Simulation summary

According to r²SCAN, V2Si in I4/mmm has an energy of formation of -0.46 eV per atom.
According to HSE06, W<sub>4</sub>ON<sub>5</sub> in Cm, monoclinic has an energy of formation of -0.60 eV per atom.